Ca4O2Sn (No. 62) by r²SCAN -> shear modulus 21 GPa, Young's modulus 54 GPa
BeGe2N4Zn (No. 7) by HSE06 -> computed band gap 3.99 eV
Bi3PtSr5 (No. 193), (11-22) face by r2SCAN+rVV10 -> surface energy 0.64 J/m2
Ta4W4CuCd (C2/m) by r²SCAN -> net magnetic moment 0.00 μB/atom
Ca2PtSi3 (Fmmm) by r²SCAN -> formation energy -0.84 eV/atom
Co2GeNi8 (No. 12) by r²SCAN -> bulk modulus 211 GPa
L12 Mn3Ir (Pm-3m) by r²SCAN -> formation energy -0.36 eV/atom
Ti16C5N3 (Cm) by r²SCAN -> shear modulus 84 GPa, Young's modulus 216 GPa
Al2O5Si (No. 58) by r²SCAN -> net magnetic moment 0.00 μB/atom
CsMoO7Re (No. 36) by r2SCAN+U+rVV10 -> net magnetic moment 0.00 μB/atom
La32NTe23 (No. 82), (100) face by r2SCAN+rVV10 -> work function 3.18 eV
Be4O7Zn3 (No. 173) by r²SCAN -> shear modulus 88 GPa, Young's modulus 228 GPa
B3Lu2Tl (No. 164) by r2SCAN+rVV10 -> volume 14.5 Å³/atom
GaMn2Nb (No. 63), (110) face by r²SCAN -> work function 4.35 eV
GeMoSi (No. 129) by rev-vdW-DF2 -> density 7.57 g/cm³, energy above competing phases 26 meV/atom, states at Fermi level 0.12 per eV per atom
AlCoLa (No. 12), (001) face, non-spin-polarized by r²SCAN -> work function 2.48 eV